Crystal & Case & Method & Remark & Result \\
\hline
180° wall between polar domains on the (21-30) plane of wurtzite CuI & an IDB* with a kink every 2½ cells, whose step moves those kinks, at -3% biaxial strain across the polar axis & r2SCAN+rVV10 & not checked against measurements & change in polarization across the wall 58.5 μC/cm² \\
the 180° domain wall on (10-10) in wurtzite AgI & the zigzag inversion boundary IDB*, at -3% biaxial strain across the polar axis & r2SCAN+rVV10 & not checked against measurements & change in polarization across the wall 50.5 μC/cm² \\
180-degree domain wall lying in (100) in ferroelectric Pca21 Hf0.75Zr0.25O2 & with the tetragonal pattern kept and the polar layers in register, cations ordered with one Zr in each 12-atom cell & r2SCAN+rVV10 & not checked against measurements & change in polarization across the wall (with oxygen staying in its cation tetrahedron) 108.0 μC/cm²; expansion across the wall 2 pm \\
180° domain wall on the (100) plane in tetragonal PbTiO3 & at +2% biaxial strain across the polar axis & PBEsol & not checked against measurements & change in polarization across the wall 168.2 μC/cm² \\